{"compound": "Ca2PdO4", "space_group": "Pbam, orthorhombic", "system": "substitutional N impurity at the O site, at (x, y, z) = (0.21, 0.05, 0), Wyckoff 4g", "method": "r2SCAN with HSE06 band edges", "unpaired electrons (charge 0)": 1, "unpaired electrons (charge -1)": 0.00}
{"compound": "BaPdSi3", "space_group": "I4mm", "method": "DFT (r2SCAN)", "formation energy [eV per atom]": -0.50}
{"compound": "Li2GeO3", "space_group": "Cmc21, orthorhombic", "system": "substitutional Cl impurity at the O site, 8b lattice site, (x, y, z) = (0.15, 0.18, 0.4), growth limit where this defect forms most easily", "method": "r2SCAN with HSE06 band edges", "formation energy with Fermi level in mid gap [eV]": 1.15}
{"compound": "Pb", "space_group": "Fm-3m", "system": "(110) surface, ending in half a plane of Pb over Pb", "method": "DFT (r2SCAN)", "work function [eV]": 3.73, "experimental value": "Pb (fcc, Fm-3m): work function = 4.25 eV (photoelectric emission)"}
{"compound": "beta-TiCu4", "system": "neutral missing Ti atom, at the Ti-rich extreme", "method": "DFT (r2SCAN)", "formation energy [eV]": 2.26}
{"compound": "MAX-phase Ti2AlN", "system": "dilute Si impurity", "method": "DFT (r2SCAN)", "remark": "it replaces Al; with a chemical potential of -0.78 eV for the replaced atom", "heat of solution from its element [eV]": -0.88}
{"compound": "ordered Cd0.25Zn0.75Se", "space_group": "P-43m, cubic", "system": "substitutional In impurity at the Cd site", "method": "hybrid DFT (HSE06)", "transition level above valence band (+1/0) [eV]": 2.08, "transition level below conduction band (+1/0) [eV]": 0.02}
{"compound": "HfS2", "space_group": "P63/mmc, hexagonal", "system": "substitutional Al impurity at the Hf site", "method": "r2SCAN+rVV10 with HSE06 band edges", "unpaired electrons (charge +1)": 0.00, "unpaired electrons (charge 0)": 1, "unpaired electrons (charge -1)": 0.00}
{"compound": "4H-SnS2", "space_group": "P63mc", "system": "interstitial S, in the growth that favours it most", "method": "r2SCAN+rVV10 with HSE06 band edges", "remark": "further charges may be stable", "formation energy with Fermi level in mid gap [eV]": 1.20}
{"compound": "Li2AgPb", "space_group": "F-43m, cubic", "system": "(100) surface, top layer a half layer of LiAg, then LiPb", "method": "DFT (r2SCAN)", "outer atoms move out from slab middle (Li) [Å]": -0.09, "outer atoms move out from slab middle (Ag) [Å]": -0.54}
{"compound": "YScN2", "space_group": "P4/mmm", "system": "(001) surface, ending in ScN over YN, from the bulk band edges", "method": "hybrid DFT (HSE06)", "electron affinity [eV]": 3.71}
{"compound": "Ca3SeS2", "space_group": "P-3m1, trigonal", "system": "(10-11) surface, top layer a half layer of Se, then Ca", "method": "DFT (r2SCAN)", "outer atoms move out from slab middle (Se) [Å]": 0.21}
{"compound": "Sr2V2O7", "space_group": "C2/m, monoclinic", "system": "substitutional Si impurity at the vanadium site", "method": "r2SCAN with HSE06 band edges", "remark": "further charges may be stable", "unpaired electrons (charge 0)": 1, "unpaired electrons (charge -1)": 0.00}
{"compound": "Ge", "system": "Zn hopping between interstitial positions, q = 0", "method": "RPA+ on HSE06's orbitals", "remark": "At the lowest form or the saddle a carrier is only weakly bound, and spreads over much of the supercell; HSE06's gap at that k-point is only 0.39 eV in one structure, and the RPA is unsure at small gaps; The program warned of gap_may_close", "migration barrier (in all three dimensions) [eV]": 0.75}
{"compound": "Y2VO4(PO4)", "space_group": "I-4m2, tetragonal", "system": "(100) surface, top layer O, then O and Y2VO4P, from the bulk band edges", "method": "hybrid DFT (HSE06)", "electron affinity [eV]": 3.97}
{"compound": "SrBe2N2", "space_group": "I4/mcm, tetragonal", "system": "Be self-interstitial", "method": "hybrid DFT (HSE06)", "remark": "further charges may be stable", "transition level above valence band (+2/+1) [eV]": 2.53, "transition level below conduction band (+2/+1) [eV]": 0.53}
{"compound": "Ca3VN3", "space_group": "Cmcm, orthorhombic", "method": "DFT (r2SCAN)", "formation energy [eV per atom]": -1.26}
{"compound": "4H-SiC", "space_group": "P63mc, hexagonal", "system": "defect pair of a substitutional As impurity at the Si site and a substitutional P impurity at the C site", "method": "hybrid DFT (HSE06)", "remark": "As_Si–P_C(0) can rearrange into a lower defect; shallow levels aren't counted", "lowest stable charge [e]": 0}
{"compound": "UO2Cl2", "space_group": "Pnma, orthorhombic", "system": "missing Cl atom, equilibrated with the crystal's decomposition phases", "method": "r2SCAN with HSE06 band edges", "remark": "further charges may be stable", "formation energy with Fermi level at valence band top (charge +1) [eV]": -1.27, "formation energy with Fermi level at valence band top (charge 0) [eV]": 1.19}
{"compound": "Ba2NdMoO6", "space_group": "P-1, triclinic", "system": "(1-11) surface, top layer O, then O and O, from the bulk band edges", "method": "hybrid DFT (HSE06)", "remark": "4f levels left out", "ionization energy [eV]": 4.11}
{"compound": "m-ZrO2", "system": "defect pair of a substitutional N impurity at the O site and a substitutional Ta impurity at the Zr site", "method": "hybrid DFT (HSE06)", "metastable transition level above valence band (+2/+1) [eV]": 1.68, "metastable transition level below conduction band (+2/+1) [eV]": 3.52, "metastable transition level above valence band (+1/0) [eV]": 1.29, "metastable transition level below conduction band (+1/0) [eV]": 3.92}
{"compound": "rhombohedral BaTiO3", "space_group": "R3m", "system": "La on Ti's site, in the growth that favours it most", "method": "r2SCAN with HSE06 band edges", "remark": "further charges may be stable", "formation energy with Fermi level at valence band top (charge +1) [eV]": 3.43, "formation energy with Fermi level at valence band top (charge 0) [eV]": 2.59, "formation energy with Fermi level at valence band top (charge -1) [eV]": 3.14}
{"compound": "Pd3Bi2S2", "space_group": "I213, cubic", "system": "(110) surface, top layer Pd, then S and, on the other side, top layer S, then Pd", "method": "DFT (r2SCAN)", "mean surface energy [J/m²]": 0.59, "mean tensile surface stress averaged over directions [N/m]": 0.7}
{"compound": "ordered Mg0.5Zn0.5Se", "space_group": "P-4m2, tetragonal", "system": "self-trapped electron polaron", "method": "r2SCAN+rVV10", "remark": "no self-trapped carrier was found", "trapping energy [eV]": 0.00}
{"compound": "TiRh3", "space_group": "Pm-3m, cubic", "system": "(111) surface, top layer TiRh3, then TiRh3", "method": "DFT (r2SCAN)", "surface energy [J/m²]": 2.34}
{"compound": "ScCrO3", "space_group": "Pnma", "system": "(001) surface, ending in O over 2 O and Sc, from the bulk band edges", "method": "r2SCAN+U", "ionization energy [eV]": 5.22}
{"compound": "ScSbSe3", "space_group": "P21/m", "system": "Mg on Sc's site, in the growth that favours it most", "method": "r2SCAN+rVV10 with HSE06 band edges", "formation energy with Fermi level at valence band top (charge 0) [eV]": 0.06, "formation energy with Fermi level at valence band top (charge -1) [eV]": 0.09}
{"compound": "AlN", "system": "defect pair of a substitutional C impurity at the N site and a H interstitial defect", "method": "PBE0", "binding energy (positive if they attract) (C_N(0) + H_i(+1) → C_N–H_i(+1)) [eV]": 0.85, "binding energy (positive if they attract) (C_N(-1) + H_i(+1) → C_N–H_i(0)) [eV]": 2.05, "binding energy (positive if they attract) (C_N(-1) + H_i(-1) → C_N–H_i(-2)) [eV]": -0.46}
{"compound": "BaN2", "space_group": "C2/c, monoclinic", "method": "DFT (r2SCAN)", "nearest neighbours (N–N) [Å]": 1.23, "nearest neighbours (Ba–N) [Å]": 2.66}
{"compound": "monoclinic HfO2", "system": "defect pair of a substitutional Sr impurity at the Hf site and a substitutional W impurity at the Hf site", "method": "hybrid DFT (HSE06)", "remark": "the host may rearrange around Sr_Hf–W_Hf(+2)", "metastable transition level above valence band (+2/+1) [eV]": 0.85, "metastable transition level below conduction band (+2/+1) [eV]": 4.83}
{"compound": "HgBeTe2", "space_group": "I-42d, tetragonal", "system": "substitutional vanadium impurity at the Hg site", "method": "hybrid DFT (HSE06)", "transition level above valence band (+1/0) [eV]": 0.28, "transition level below conduction band (+1/0) [eV]": 1.62}
{"compound": "MnFeCo6", "space_group": "Amm2, orthorhombic", "system": "(011) surface, top layer MnCo, then FeCo", "method": "DFT (r2SCAN)", "work function [eV]": 3.92}